DFT results

Q: What does SOGGA give for a neutral Pt interstitial in GePtSc (space group Pnma) (24-atom cell)?
A: The electronic density of states near the Fermi level (within about 0.4 eV) is 0.376 states/eV per atom.

Task: estimate the optB86b-vdW result for Cs substituting for Ra in Ra2SrPtO6 (space group Fm-3m) (1 in 8).
Answer: electronic density of states near the Fermi level (within about 0.4 eV) 0.685 states/eV per atom

Task: estimate the HSE06 result for neutral antisite Rh on the Co sublattice in CoGaRhZn (space group F-43m) (32-atom cell).
Answer: electronic density of states near the Fermi level (within about 0.4 eV) 0.287 states/eV per atom

Task: estimate the r²SCAN result for a neutral Ba vacancy in BaAgAl3 (space group I4mm) (25-atom cell).
Answer: electronic density of states near the Fermi level (within about 0.4 eV) 0.431 states/eV per atom